Relaxed structures from a DFT study of interstitial O near the interface of amorphous HfO2 on amorphous In2O3

They can include metastable forms and reference structures, such as a clean host or a free molecule. Learned potentials proposed many of the starting structures, and made any amorphous part.

A periodic cell (Hf40In52O159, charge -1, net moment 1 μB), relaxed in r2SCAN:
251
Lattice="11 0 0 0 11 0 0 0 26.2338" pbc="T T T"
O 7.681 3.763 0.071
O 9.585 7.116 0.326
Hf 7.723 8.019 0.29
O 5.831 9.338 0.346
O 0.023 4.515 0.361
Hf 5.794 5.251 0.388
In 1.885 5.613 0.49
O 4.034 6.254 0.514
In 9.771 0.225 0.568
O 1.035 0.766 0.584
O 7.7 0.979 0.812
O 2.713 3.604 0.991
O 2.733 9.628 1.107
In 4.186 8.158 1.279
In 5.733 0.253 1.419
In 0.738 2.859 1.405
O 3.78 1.205 1.577
O 6.703 6.91 1.652
O 8.652 9.35 1.653
O 9.904 1.943 1.935
In 10.777 8.265 1.859
O 1.605 7.178 2.016
In 7.886 2.8 2.075
O 5.598 4.466 2.21
In 2.117 0.106 2.457
O 6.067 1.909 2.713
In 4.166 2.972 2.733
O 0.989 4.705 2.904
O 0.24 10.083 3.061
O 8.22 4.593 3.222
O 1.385 1.914 3.295
O 4.317 7.431 3.322
O 5.654 10.12 3.304
In 7.539 9.156 3.353
In 6.434 5.903 3.51
In 10.145 5.302 3.634
In 2.39 6.365 3.749
O 10.049 7.422 3.723
In 10.292 1.395 3.937
O 8.248 1.893 4.126
O 3.488 4.469 4.186
O 7.171 7.55 4.508
O 2.704 10.504 4.509
In 6.338 0.885 4.614
O 4.311 1.964 4.692
In 1.563 3.566 4.672
O 10.425 3.378 4.804
In 4.279 8.991 4.793
In 0.816 9.514 5.023
O 7.913 10.353 4.995
O 2.279 7.974 5.224
In 8.258 3.581 5.426
O 6.374 5.004 5.464
O 1.257 5.553 5.565
O 10.752 0.414 5.694
O 9.224 5.471 5.694
In 8.961 7.499 5.657
In 4.778 3.679 5.843
In 3.199 0.819 6.153
O 6.675 2.385 6.224
O 5.117 10.677 6.194
O 1.84 2.521 6.452
O 10.399 8.844 6.477
O 4.633 7.893 6.61
In 9.028 10.514 6.685
In 10.747 4.895 7.017
In 2.609 6.689 6.966
In 6.008 6.318 7.179
O 7.592 7.872 7.205
O 4.159 5.172 7.258
In 0.33 1.57 7.539
O 4.206 2.302 7.503
O 9.649 3.063 7.455
O 1.894 10.861 7.629
In 6.012 1.344 7.885
In 5.739 9.309 7.862
O 1.555 4.984 8.14
O 7.424 10.75 8.091
O 10.086 6.433 8.307
O 10.145 0.076 8.41
In 2.965 3.589 8.561
O 7.28 5.131 8.611
O 1.71 7.665 8.559
In 0.402 9.253 8.585
O 4.718 10.92 9.03
In 8.283 7.143 9.093
O 5.926 7.626 9.111
In 8.701 3.476 9.339
O 1.506 2.14 9.379
In 2.675 0.328 9.612
O 6.628 2.36 9.617
In 0.706 6.049 9.711
O 9.579 8.839 9.694
O 10.442 4.357 10.008
In 8.633 10.787 9.999
O 4.043 4.176 10.2
In 6.035 4.46 10.192
O 1.364 9.959 10.443
O 9.331 1.791 10.636
In 5.589 0.79 10.874
O 6.69 9.985 10.857
In 0.353 2.869 11.097
O 7.923 7.291 11.184
In 5.684 7.993 11.168
O 7.834 4.255 11.302
O 3.572 7.43 11.266
O 3.61 1.116 11.35
O 0.468 7.145 11.446
O 1.673 4.724 11.537
O 5.737 5.888 11.74
In 9.694 8.262 11.811
In 1.997 8.597 11.883
In 3.655 5.419 11.968
O 9.045 10.284 12.06
In 8.282 2.582 12.428
O 6.731 1.186 12.514
O 0.968 1.597 12.754
In 7.671 5.851 12.755
O 10.228 3.684 12.873
In 3.046 2.243 13.034
In 0.227 5.511 12.95
O 4.451 3.712 13.126
O 5.837 8.671 13.191
In 7.202 10.253 13.23
O 0.213 9.048 13.287
O 9.5 6.795 13.407
In 10.473 10.986 13.366
O 3.132 9.105 13.556
O 9.268 1.583 14.02
O 7.209 3.525 14.159
O 1.587 3.97 14.232
O 3.981 6.108 14.162
O 3.661 1.043 14.611
Hf 0.123 2.678 14.608
O 6.715 6.053 14.592
O 0.785 6.47 14.739
Hf 4.53 8.119 14.721
O 8.765 9.345 14.67
Hf 5.398 4.351 14.813
In 2.256 10.468 14.83
O 0.506 0.573 15.146
Hf 10.447 8.056 15.137
O 6.896 0.381 15.153
Hf 2.432 5.539 15.523
Hf 7.935 2.244 15.611
O 9.682 3.673 15.645
O 1.206 8.868 15.711
O 6.18 8.468 15.84
O 3.592 3.889 15.926
O 3.869 9.787 16.085
Hf 4.938 0.651 16.207
O 5.901 2.642 16.248
O 9.228 6.575 16.257
O 3.346 7.218 16.328
Hf 7.147 6.878 16.464
Hf 8.089 10.113 16.494
O 9.141 0.876 16.587
O 0.895 2.484 16.602
O 5.693 5.396 16.714
O 10.058 9.413 16.897
Hf 9.389 4.784 17.282
Hf 0.087 0.802 17.406
O 1.748 5.097 17.369
Hf 2.276 8.561 17.38
O 8.037 3.27 17.465
O 6.26 10.76 17.498
O 3.666 1.204 17.632
Hf 2.573 3.159 17.649
O 7.853 8.414 17.749
O 1.517 10.454 17.87
Hf 6.251 4.037 18.014
O 0.665 7.522 18.115
O 7.658 5.654 18.243
O 4.407 3.479 18.546
O 10.613 4.498 18.769
Hf 9.933 8.663 18.823
O 8.501 10.421 18.804
O 1.49 1.711 18.948
O 10.071 1.604 19.035
Hf 6.595 9.699 19.142
O 3.163 9.088 19.18
O 5.844 7.863 19.319
Hf 2.923 0.184 19.373
Hf 1.216 5.873 19.363
O 2.132 3.93 19.628
O 3.147 6.328 19.568
O 9.047 7.245 19.888
O 4.965 10.702 19.928
Hf 0.226 2.975 20.115
O 6.123 4.517 20.085
Hf 7.14 6.446 20.255
O 10.493 9.945 20.263
Hf 8.932 0.633 20.429
Hf 4.102 3.697 20.517
Hf 4.045 7.734 20.495
O 7.188 1.83 20.574
O 0.486 7.469 20.631
O 3.667 1.729 20.767
O 7.243 10.251 21.07
O 0.306 4.954 21.157
O 8.466 5.13 21.23
O 1.908 10.786 21.191
O 9.565 2.551 21.334
Hf 5.613 0.816 21.534
O 5.499 6.764 21.503
Hf 0.844 9.127 21.738
Hf 7.458 3.523 21.829
Hf 9.884 6.562 21.83
O 1.073 2.496 21.975
O 3.222 4.768 21.959
O 7.848 7.547 22.007
O 2.789 8.121 22.019
O 5.367 2.907 22.128
O 9.342 0.214 22.375
O 10.022 8.568 22.674
O 4.193 10.936 22.705
Hf 2.448 1.086 22.81
Hf 1.354 4.485 22.974
Hf 8.082 9.686 23
O 6.479 4.872 23.136
O 0.705 6.507 23.169
Hf 10.267 1.868 23.271
O 6.643 0.465 23.363
Hf 6.521 6.905 23.431
O 8.169 2.783 23.537
O 6.116 8.943 23.545
Hf 4.476 4.45 23.599
O 0.777 0.614 23.799
O 3.006 2.836 23.777
O 1.184 9.04 23.825
O 10.781 3.738 23.924
O 9.32 6.158 23.889
O 4.557 6.496 23.884
Hf 2.642 7.328 23.967
O 2.528 5.239 24.487
Hf 4.958 10.302 24.488
Hf 10.495 7.765 24.677
O 8.391 8.468 24.651
O 3.091 0.431 24.853
O 8.531 10.753 24.878
Hf 7.458 1.579 25.033
O 3.531 8.898 24.961
O 9.584 1.7 25.245
In 9.376 4.597 25.327
O 6.85 6.49 25.416
O 5.001 3.802 25.451
O 5.499 1.008 25.602
O 1.317 7.335 25.603
Hf 1.736 10.085 25.569
In 3.571 2.218 25.855
O 10.82 9.458 26.182

A periodic cell (Hf40In52O159), relaxed in r2SCAN:
251
Lattice="11 0 0 0 11 0 0 0 26.2338" pbc="T T T"
Hf 5.575 5.528 0.322
O 9.687 7.077 0.287
Hf 7.878 7.946 0.257
O 10.928 4.537 0.414
O 3.842 6.418 0.444
O 0.971 0.88 0.544
In 1.767 5.618 0.518
O 5.176 9.618 0.588
In 9.771 0.198 0.677
O 7.678 0.875 0.808
O 2.668 3.675 0.979
O 2.546 9.77 1.08
In 0.704 2.881 1.383
In 5.668 0.481 1.488
In 3.715 8.165 1.484
O 3.72 1.339 1.625
O 6.576 7.104 1.577
O 8.698 9.317 1.667
O 9.853 1.966 1.929
In 10.823 8.354 1.876
In 7.909 2.898 2.052
O 5.496 4.673 2.11
O 1.693 7.304 2.051
In 2.058 0.225 2.46
O 6.062 2.138 2.694
In 4.135 3.138 2.719
O 1.008 4.844 2.897
O 8.211 4.758 3.033
O 0.187 10.198 3.074
O 1.315 2.008 3.291
In 7.482 9.284 3.314
O 5.645 10.296 3.345
In 6.448 5.994 3.442
O 4.261 7.506 3.421
In 10.113 5.349 3.588
O 10.156 7.466 3.723
In 2.322 6.435 3.857
In 10.232 1.457 3.954
O 8.206 2.05 4.128
O 3.462 4.542 4.212
O 7.213 7.63 4.43
O 2.673 10.589 4.493
In 6.326 1.005 4.624
O 4.314 2.04 4.676
O 10.397 3.462 4.75
In 1.531 3.634 4.673
In 4.248 9.093 4.855
O 7.942 10.482 4.944
In 0.792 9.612 5.046
O 2.244 8.073 5.294
O 6.387 5.061 5.407
In 8.259 3.646 5.525
O 1.264 5.61 5.605
In 8.97 7.566 5.608
O 10.715 0.489 5.705
O 9.224 5.536 5.669
In 4.776 3.748 5.843
In 3.181 0.898 6.148
O 5.088 10.734 6.206
O 6.66 2.449 6.264
O 1.806 2.576 6.441
O 10.373 8.907 6.475
O 4.628 7.95 6.635
In 8.992 10.556 6.69
In 10.742 4.976 7.032
In 2.627 6.759 7.018
In 6.024 6.368 7.156
O 7.596 7.91 7.165
O 4.179 5.233 7.259
O 9.622 3.136 7.423
In 0.315 1.611 7.547
O 4.184 2.358 7.492
O 1.875 10.91 7.617
In 5.979 1.388 7.906
In 5.716 9.358 7.894
O 1.565 5.04 8.146
O 7.395 10.788 8.09
O 10.092 6.489 8.325
O 10.118 0.124 8.409
In 2.952 3.628 8.573
O 7.285 5.16 8.59
O 1.703 7.72 8.595
In 0.378 9.293 8.592
O 4.695 10.964 9.04
In 8.273 7.192 9.077
O 5.953 7.659 9.104
In 8.694 3.506 9.345
O 1.494 2.175 9.372
In 2.654 0.36 9.619
O 6.617 2.391 9.629
In 0.709 6.075 9.728
O 9.561 8.881 9.69
O 10.451 4.368 9.982
In 8.611 10.82 10.007
O 4.045 4.206 10.196
In 6.036 4.495 10.177
O 1.342 9.995 10.453
O 9.322 1.817 10.632
In 5.567 0.825 10.899
O 6.668 10.012 10.851
In 0.347 2.886 11.099
O 7.924 7.317 11.176
O 3.571 7.44 11.243
In 5.678 8.014 11.166
O 7.835 4.274 11.301
O 3.588 1.151 11.357
O 1.67 4.744 11.533
O 0.464 7.166 11.453
O 5.737 5.911 11.728
In 9.692 8.28 11.81
In 2.002 8.612 11.868
In 3.659 5.43 11.97
O 9.039 10.296 12.06
In 8.282 2.599 12.435
O 6.739 1.195 12.519
O 0.956 1.596 12.743
In 7.67 5.878 12.737
O 10.232 3.688 12.877
In 0.224 5.517 12.946
In 3.032 2.263 13.062
O 4.468 3.709 13.113
O 5.842 8.671 13.193
In 7.203 10.255 13.225
O 0.216 9.053 13.29
In 10.495 10.997 13.334
O 9.504 6.799 13.402
O 3.136 9.088 13.549
O 9.277 1.577 14.017
O 7.218 3.502 14.174
O 1.618 3.926 14.218
O 3.979 6.097 14.153
O 3.659 1.027 14.609
Hf 0.13 2.662 14.61
O 6.715 6.035 14.574
O 0.787 6.435 14.743
Hf 4.534 8.104 14.718
O 8.754 9.306 14.665
Hf 5.411 4.328 14.802
In 2.257 10.442 14.829
O 6.905 0.36 15.147
O 0.512 0.555 15.139
Hf 10.452 8.038 15.125
Hf 2.443 5.514 15.52
Hf 7.949 2.215 15.614
O 9.695 3.652 15.651
O 1.218 8.834 15.711
O 6.186 8.435 15.844
O 3.606 3.864 15.926
O 3.878 9.761 16.076
Hf 4.94 0.628 16.194
O 5.912 2.611 16.254
O 9.24 6.543 16.263
O 3.357 7.188 16.331
Hf 7.158 6.842 16.444
Hf 8.094 10.08 16.476
O 9.152 0.838 16.584
O 0.903 2.455 16.606
O 5.71 5.364 16.704
O 10.061 9.371 16.879
Hf 9.406 4.751 17.291
Hf 0.101 0.769 17.4
O 1.754 5.06 17.366
Hf 2.281 8.525 17.382
O 8.054 3.236 17.471
O 6.263 10.726 17.479
O 3.679 1.173 17.631
Hf 2.586 3.126 17.646
O 7.854 8.374 17.749
O 1.538 10.422 17.861
Hf 6.255 3.989 17.996
O 0.671 7.484 18.114
O 7.658 5.618 18.24
O 4.414 3.445 18.551
O 10.624 4.448 18.785
Hf 9.922 8.607 18.786
O 8.505 10.378 18.799
O 10.09 1.556 19.041
O 1.509 1.671 18.952
Hf 6.593 9.664 19.112
O 3.182 9.046 19.193
Hf 2.942 0.149 19.37
Hf 1.232 5.818 19.355
O 5.861 7.827 19.363
O 2.15 3.888 19.633
O 3.164 6.282 19.556
O 9.073 7.174 19.882
O 4.985 10.696 19.923
Hf 0.252 2.918 20.132
O 6.157 4.436 20.081
Hf 7.156 6.374 20.218
O 10.525 9.877 20.221
Hf 8.966 0.569 20.427
Hf 4.12 3.651 20.523
Hf 4.051 7.673 20.505
O 7.234 1.775 20.603
O 0.532 7.384 20.63
O 3.685 1.691 20.782
O 7.235 10.217 21.034
O 0.309 4.879 21.183
O 8.468 5.082 21.246
O 1.941 10.737 21.206
O 9.607 2.447 21.367
Hf 5.663 0.746 21.547
O 5.484 6.621 21.489
Hf 0.861 9.066 21.699
Hf 7.477 3.465 21.839
Hf 9.924 6.49 21.805
O 1.112 2.437 21.981
O 3.225 4.71 21.974
O 7.83 7.523 21.983
O 2.802 8.055 22.037
O 5.4 2.823 22.156
O 9.355 0.073 22.376
O 10.028 8.475 22.59
O 4.267 10.936 22.731
Hf 2.503 1.06 22.796
Hf 8.051 9.511 22.868
Hf 1.354 4.407 23.006
O 6.478 4.788 23.151
O 0.703 6.436 23.186
Hf 10.235 1.734 23.3
Hf 6.479 6.822 23.373
O 6.096 8.845 23.423
O 6.805 0.315 23.5
O 8.242 2.78 23.556
Hf 4.476 4.384 23.608
O 0.84 0.564 23.835
O 3.017 2.816 23.79
O 1.131 9.003 23.796
O 9.294 6.191 23.869
O 10.816 3.582 24.019
O 4.574 6.426 23.977
Hf 2.635 7.286 23.996
O 2.514 5.194 24.503
Hf 5.003 10.272 24.536
Hf 10.512 7.797 24.637
O 8.571 8.817 24.734
O 3.147 0.457 24.864
O 3.469 8.924 24.888
O 9.336 1.026 25.026
Hf 7.426 1.707 25.109
In 9.383 4.632 25.255
O 6.964 6.459 25.369
O 5 3.888 25.511
Hf 1.697 10.173 25.459
O 5.484 1.114 25.602
O 1.297 7.322 25.606
In 3.561 2.264 25.866
O 6.347 9.381 25.974
O 7.844 3.537 26.191
O 10.841 9.485 26.205

A periodic cell (Hf40In52O159), relaxed in r2SCAN:
251
Lattice="11 0 0 0 11 0 0 0 26.2338" pbc="T T T"
O 9.606 7.149 0.208
Hf 7.694 8.185 0.154
O 0.04 4.6 0.412
Hf 5.794 5.432 0.369
In 1.92 5.645 0.448
O 4.052 6.383 0.518
In 9.848 0.242 0.613
O 1.063 0.855 0.565
O 7.756 0.984 0.704
O 2.727 3.666 1
O 2.803 9.739 1.076
In 5.775 0.326 1.238
In 0.76 2.908 1.395
O 3.805 1.252 1.554
O 6.747 7.018 1.617
In 3.898 8.114 1.599
O 8.736 9.398 1.557
In 10.825 8.274 1.773
O 9.896 2.004 1.897
O 1.756 7.269 2.042
In 7.881 2.839 2.057
O 5.622 4.501 2.145
In 2.136 0.158 2.466
O 5.738 9.596 2.517
O 6.099 1.855 2.661
In 4.209 2.99 2.724
O 0.968 4.801 2.936
O 0.234 10.112 2.991
O 8.179 4.635 3.175
O 1.361 1.952 3.274
In 7.769 8.993 3.296
In 6.381 5.944 3.502
O 4.291 7.307 3.528
In 10.082 5.34 3.603
O 9.949 7.494 3.626
O 5.161 10.23 3.709
In 2.332 6.319 3.837
In 10.264 1.44 3.912
O 8.223 1.942 4.115
O 3.468 4.424 4.185
O 7.165 7.543 4.541
In 6.329 0.912 4.622
O 2.567 10.529 4.576
O 4.329 1.95 4.686
In 1.53 3.562 4.675
O 10.398 3.402 4.764
O 7.848 10.353 4.868
In 4.095 8.933 5.009
In 0.705 9.541 4.988
O 2.151 7.972 5.275
In 8.23 3.59 5.452
O 6.352 5.002 5.465
O 1.253 5.528 5.613
O 10.654 0.43 5.666
O 9.234 5.468 5.659
In 8.909 7.46 5.759
In 4.756 3.669 5.852
In 3.152 0.831 6.176
O 6.662 2.365 6.245
O 5.039 10.687 6.33
O 1.78 2.51 6.448
O 10.301 8.872 6.442
In 8.925 10.535 6.63
O 4.514 7.862 6.76
In 10.72 4.872 7.036
In 2.552 6.674 7.038
In 5.949 6.292 7.224
O 7.499 7.857 7.237
O 4.116 5.147 7.264
O 9.593 3.062 7.419
In 0.278 1.554 7.538
O 4.155 2.309 7.505
O 1.826 10.87 7.664
In 5.938 1.311 7.889
In 5.669 9.3 7.969
O 7.37 10.729 8.075
O 1.52 4.996 8.171
O 10.021 6.451 8.249
O 10.063 0.074 8.374
In 2.929 3.592 8.582
O 7.239 5.116 8.616
O 1.63 7.686 8.589
In 0.349 9.291 8.594
In 8.233 7.134 9.117
O 4.654 10.918 9.094
O 5.893 7.595 9.164
In 8.645 3.445 9.321
O 1.456 2.153 9.372
O 6.59 2.341 9.61
In 2.617 0.345 9.652
In 0.625 6.073 9.709
O 9.539 8.832 9.695
O 10.388 4.36 9.95
In 8.587 10.78 9.989
O 4.014 4.179 10.207
In 6.006 4.442 10.214
O 1.298 9.98 10.477
O 9.308 1.783 10.619
O 6.667 9.983 10.841
In 5.547 0.788 10.902
In 0.321 2.903 11.078
O 7.907 7.283 11.204
In 5.666 7.979 11.21
O 7.818 4.238 11.289
O 3.55 7.428 11.267
O 3.571 1.149 11.367
O 0.436 7.154 11.449
O 1.637 4.734 11.515
O 5.723 5.875 11.758
In 9.668 8.268 11.823
In 1.976 8.595 11.881
In 3.628 5.42 11.964
O 9.03 10.29 12.057
In 8.271 2.569 12.416
O 6.717 1.182 12.517
O 0.946 1.614 12.724
In 7.679 5.821 12.752
O 10.213 3.693 12.858
In 0.215 5.517 12.949
In 3.02 2.275 13.051
O 4.451 3.719 13.115
O 5.828 8.69 13.204
In 7.205 10.255 13.235
In 10.513 0.018 13.286
O 0.197 9.056 13.288
O 9.495 6.79 13.411
O 3.122 9.103 13.547
O 9.273 1.579 14.002
O 7.218 3.541 14.141
O 1.602 3.951 14.207
O 3.98 6.111 14.157
O 3.655 1.048 14.6
Hf 0.121 2.675 14.595
O 6.721 6.063 14.575
O 0.793 6.467 14.725
Hf 4.521 8.123 14.725
O 8.733 9.299 14.675
Hf 5.399 4.364 14.793
In 2.255 10.467 14.823
O 6.91 0.391 15.137
O 0.506 0.573 15.115
Hf 10.454 8.061 15.121
Hf 2.435 5.541 15.514
Hf 7.946 2.253 15.592
O 9.694 3.683 15.626
O 1.219 8.857 15.706
O 3.6 3.894 15.916
O 6.163 8.458 15.855
O 3.872 9.79 16.075
Hf 4.942 0.66 16.178
O 5.912 2.648 16.23
O 9.258 6.578 16.26
O 3.349 7.211 16.33
Hf 7.165 6.879 16.429
Hf 8.105 10.126 16.47
O 9.153 0.888 16.57
O 0.905 2.477 16.586
O 5.709 5.403 16.697
O 10.082 9.443 16.872
Hf 9.418 4.781 17.272
Hf 0.101 0.794 17.385
O 8.055 3.275 17.447
O 1.739 5.089 17.354
Hf 2.29 8.565 17.375
O 6.271 10.766 17.462
O 3.687 1.217 17.613
Hf 2.585 3.16 17.636
O 7.876 8.417 17.735
O 1.553 10.463 17.848
Hf 6.257 4.026 17.981
O 0.677 7.527 18.108
O 7.672 5.655 18.216
O 4.415 3.49 18.536
O 10.623 4.489 18.78
Hf 9.935 8.658 18.769
O 8.513 10.428 18.788
O 1.519 1.713 18.938
O 10.103 1.602 19.021
Hf 6.602 9.717 19.099
O 3.195 9.091 19.181
Hf 1.23 5.862 19.349
O 5.871 7.879 19.329
Hf 2.952 0.198 19.354
O 3.17 6.315 19.531
O 2.153 3.934 19.623
O 9.106 7.21 19.86
O 4.997 10.761 19.888
Hf 0.264 2.964 20.118
O 6.171 4.488 20.056
Hf 7.186 6.429 20.172
O 10.54 9.924 20.202
Hf 8.974 0.633 20.409
Hf 4.124 3.71 20.51
Hf 4.062 7.708 20.47
O 7.247 1.838 20.57
O 0.559 7.431 20.631
O 3.698 1.748 20.759
O 7.237 10.282 21.022
O 0.316 4.93 21.178
O 8.468 5.152 21.241
O 1.954 10.797 21.189
O 9.616 2.515 21.336
O 5.515 6.663 21.439
Hf 5.666 0.812 21.509
Hf 0.885 9.125 21.682
Hf 7.485 3.525 21.808
Hf 9.94 6.548 21.804
O 7.849 7.601 21.947
O 1.117 2.494 21.983
O 3.224 4.753 21.968
O 2.826 8.115 22.002
O 5.409 2.882 22.132
O 9.389 0.144 22.35
O 10.061 8.538 22.581
O 4.296 10.974 22.688
Hf 2.521 1.1 22.795
Hf 8.102 9.574 22.839
Hf 1.357 4.464 23.007
O 6.489 4.825 23.161
O 0.718 6.487 23.19
Hf 10.279 1.818 23.274
Hf 6.49 6.853 23.315
O 6.851 0.369 23.486
O 8.265 2.847 23.509
O 6.171 8.886 23.467
Hf 4.481 4.44 23.606
O 0.866 0.625 23.827
O 3.023 2.864 23.793
O 9.287 6.28 23.849
O 1.191 9.063 23.779
O 4.562 6.492 23.859
O 10.809 3.677 24.019
Hf 2.662 7.353 23.957
O 2.544 5.254 24.512
Hf 5.086 10.304 24.491
Hf 10.522 7.878 24.64
O 8.641 8.982 24.723
O 3.19 0.471 24.834
O 3.552 8.953 24.879
O 9.391 1.152 25.003
Hf 7.465 1.812 25.047
In 9.441 4.81 25.342
O 6.912 6.603 25.332
O 5.511 1.194 25.515
O 5.022 3.925 25.491
Hf 1.805 10.152 25.483
O 1.348 7.392 25.606
In 3.587 2.279 25.852
O 7.799 3.731 26.212
O 6.116 9.548 26.193
O 10.923 9.515 26.18

A periodic cell (Hf40In52O159, charge +1, net moment 1 μB), relaxed in r2SCAN:
251
Lattice="11 0 0 0 11 0 0 0 26.2338" pbc="T T T"
Hf 5.53 5.579 0.266
O 9.709 7.122 0.341
Hf 7.88 7.939 0.281
O 3.777 6.453 0.436
O 0.982 0.88 0.532
O 10.899 4.531 0.475
O 5.21 9.639 0.605
In 9.759 0.194 0.7
In 1.712 5.65 0.683
O 7.676 0.862 0.812
O 2.65 3.695 0.966
O 2.583 9.81 1.091
In 0.711 2.854 1.367
In 5.668 0.509 1.501
O 6.497 7.133 1.523
In 3.749 8.195 1.51
O 3.722 1.373 1.622
O 8.698 9.329 1.68
O 9.851 1.961 1.929
In 10.813 8.391 1.927
In 7.916 2.93 2.066
O 5.469 4.713 2.05
O 1.706 7.395 2.096
In 2.078 0.244 2.488
O 6.066 2.176 2.69
In 4.139 3.176 2.713
O 8.213 4.832 2.944
O 1.037 4.928 2.882
O 0.189 10.237 3.085
O 1.322 2.041 3.28
In 7.48 9.338 3.334
In 6.432 6.016 3.411
O 4.277 7.531 3.446
O 5.638 10.333 3.356
In 10.107 5.369 3.572
O 10.18 7.483 3.753
In 2.329 6.488 3.896
In 10.23 1.486 3.962
O 8.207 2.114 4.134
O 3.471 4.575 4.206
O 7.24 7.643 4.388
O 2.676 10.617 4.502
In 6.323 1.05 4.632
O 4.315 2.071 4.672
O 10.413 3.5 4.709
In 1.543 3.669 4.666
In 4.254 9.126 4.88
O 7.948 10.544 4.943
In 0.796 9.649 5.074
O 2.253 8.114 5.328
O 6.393 5.083 5.383
In 8.268 3.667 5.571
O 1.281 5.633 5.616
In 8.976 7.577 5.607
O 10.71 0.517 5.709
O 9.232 5.547 5.665
In 4.779 3.778 5.843
In 3.184 0.93 6.156
O 5.089 10.763 6.214
O 6.658 2.475 6.278
O 1.799 2.6 6.433
O 10.368 8.93 6.48
O 4.637 7.974 6.648
In 8.988 10.574 6.701
In 10.756 5.005 7.038
In 2.643 6.785 7.045
In 6.034 6.386 7.149
O 7.6 7.926 7.154
O 4.192 5.257 7.262
O 9.627 3.161 7.411
O 4.184 2.384 7.491
In 0.32 1.628 7.551
O 1.874 10.928 7.614
In 5.974 1.405 7.914
In 5.716 9.377 7.913
O 7.392 10.804 8.098
O 1.579 5.065 8.153
O 10.099 6.513 8.328
O 10.118 0.144 8.414
In 2.955 3.645 8.582
O 7.293 5.171 8.583
O 1.706 7.744 8.614
In 0.372 9.308 8.6
O 4.693 10.982 9.045
In 8.274 7.208 9.077
O 5.969 7.671 9.107
In 8.698 3.517 9.346
O 1.498 2.188 9.372
In 2.651 0.371 9.624
O 6.623 2.404 9.634
In 0.712 6.09 9.735
O 9.555 8.897 9.692
O 10.46 4.375 9.97
In 8.609 10.835 10.013
O 4.053 4.213 10.201
In 6.043 4.511 10.174
O 1.335 10.012 10.463
O 9.326 1.829 10.635
In 5.566 0.84 10.907
O 6.663 10.023 10.859
In 0.351 2.898 11.099
O 7.927 7.326 11.18
O 3.575 7.446 11.244
In 5.681 8.02 11.171
O 7.842 4.286 11.301
O 3.586 1.157 11.364
O 1.671 4.754 11.535
O 0.464 7.178 11.461
O 5.74 5.918 11.732
In 9.692 8.29 11.811
In 2.006 8.62 11.864
In 3.662 5.434 11.97
O 9.039 10.304 12.065
In 8.285 2.608 12.435
O 6.742 1.204 12.525
O 0.956 1.603 12.743
In 7.673 5.887 12.737
O 10.236 3.694 12.879
In 0.225 5.523 12.947
In 3.034 2.263 13.071
O 4.47 3.71 13.117
O 5.839 8.674 13.202
In 7.2 10.259 13.221
In 10.509 0.012 13.314
O 0.214 9.062 13.299
O 9.508 6.806 13.407
O 3.129 9.08 13.557
O 9.28 1.58 14.018
O 7.222 3.507 14.177
O 1.624 3.921 14.222
O 3.979 6.094 14.159
O 3.654 1.021 14.618
Hf 0.131 2.664 14.611
O 6.718 6.038 14.575
O 0.786 6.431 14.748
Hf 4.534 8.1 14.72
O 8.737 9.289 14.672
Hf 5.414 4.328 14.799
In 2.252 10.432 14.836
O 6.901 0.36 15.15
O 0.511 0.552 15.141
Hf 10.447 8.036 15.114
Hf 2.443 5.511 15.519
Hf 7.951 2.216 15.611
O 9.701 3.656 15.656
O 1.212 8.82 15.725
O 3.607 3.86 15.932
O 6.179 8.43 15.859
O 3.874 9.755 16.086
Hf 4.941 0.62 16.191
O 5.915 2.61 16.256
O 9.244 6.546 16.277
O 3.356 7.18 16.34
Hf 7.158 6.838 16.441
Hf 8.086 10.08 16.469
O 9.147 0.836 16.586
O 0.903 2.448 16.615
O 5.713 5.361 16.704
O 10.063 9.387 16.88
Hf 9.411 4.75 17.294
Hf 0.098 0.753 17.388
O 1.753 5.056 17.373
Hf 2.279 8.513 17.388
O 8.059 3.237 17.471
O 6.261 10.714 17.483
O 3.682 1.162 17.638
Hf 2.592 3.114 17.634
O 7.854 8.372 17.755
O 1.544 10.413 17.862
Hf 6.258 3.984 17.988
O 0.667 7.483 18.153
O 7.654 5.617 18.255
O 4.424 3.428 18.548
O 10.623 4.441 18.798
Hf 9.905 8.611 18.767
O 8.504 10.373 18.807
O 10.089 1.54 19.041
O 1.51 1.65 18.962
Hf 6.593 9.646 19.11
O 3.168 9.029 19.221
Hf 2.944 0.136 19.36
Hf 1.248 5.795 19.352
O 5.857 7.81 19.397
O 2.16 3.868 19.625
O 3.175 6.272 19.568
O 9.059 7.181 19.888
O 4.99 10.682 19.923
Hf 0.255 2.9 20.119
O 6.159 4.426 20.093
Hf 7.141 6.348 20.228
O 10.528 9.849 20.232
Hf 8.975 0.552 20.428
Hf 4.13 3.621 20.514
Hf 4.031 7.666 20.531
O 7.245 1.753 20.619
O 0.548 7.355 20.682
O 3.69 1.664 20.798
O 7.24 10.181 21.044
O 0.338 4.859 21.19
O 8.486 5.061 21.244
O 1.956 10.702 21.221
O 9.622 2.426 21.378
Hf 5.67 0.724 21.544
O 5.471 6.624 21.524
Hf 0.859 9.061 21.723
Hf 9.914 6.503 21.753
Hf 7.49 3.448 21.85
O 1.125 2.404 21.974
O 3.244 4.688 21.951
O 7.87 7.461 22.046
O 2.777 7.961 22.106
O 5.412 2.801 22.169
O 9.36 0.052 22.382
O 10.037 8.476 22.623
O 4.282 10.902 22.733
Hf 2.526 1.034 22.787
Hf 8.057 9.503 22.876
Hf 1.375 4.327 22.988
O 6.489 4.792 23.134
O 0.524 6.369 23.23
Hf 10.248 1.697 23.302
Hf 6.446 6.831 23.385
O 6.099 8.844 23.426
O 6.821 0.3 23.509
O 8.269 2.786 23.575
Hf 4.48 4.368 23.59
O 0.859 0.529 23.823
O 3.009 2.811 23.778
O 1.162 8.971 23.844
O 9.485 6.134 23.921
O 10.86 3.523 24.057
O 4.611 6.404 24.103
Hf 2.679 7.293 24.102
O 2.519 5.201 24.411
Hf 5.027 10.289 24.551
Hf 10.529 7.882 24.709
O 8.57 8.795 24.75
O 3.171 0.471 24.856
O 3.504 8.928 24.943
O 9.349 0.996 25.029
Hf 7.438 1.686 25.119
In 9.411 4.519 25.29
O 7.062 6.412 25.344
O 4.991 3.893 25.498
Hf 1.721 10.216 25.49
O 5.492 1.123 25.601
O 1.282 7.254 25.626
In 3.567 2.284 25.867
O 6.359 9.373 25.974
O 7.849 3.494 26.194
O 10.862 9.499 26.21
